r2SCAN meta-GGA predicts that Sc4GeSbTe2 (P2/m) has a states at the Fermi level of 0.32 per eV per atom.